RPBE on r²SCAN geometries predicts that indium impurity atoms dissolved in tetragonal Ti2N (#136) (rich limits set by the pure elements or spontaneous vacancies, ignoring other compounds) (remark: the same calculation in r2SCAN missed its lab check; this route is in doubt) has an equilibrium activation energy of diffusion by Ti vacancies, from its most stable site (Ti-rich) of 4.70 eV and an equilibrium activation energy of diffusion by Ti vacancies, from its most stable site (N-rich) of 2.93 eV. DFT (r2SCAN) predicts that lanthanum impurity atoms dissolved in hexagonal TiB2 (#191) (rich limits set by the pure elements or spontaneous vacancies, ignoring other compounds) (remark: this method missed its lab check; may not be converged with the cell's size; this route is in doubt) has an equilibrium activation energy of diffusion by Ti vacancies, from its most stable site (Ti-rich) of 10.62 eV and an equilibrium activation energy of diffusion by Ti vacancies, from its most stable site (B-rich) of 7.26 eV.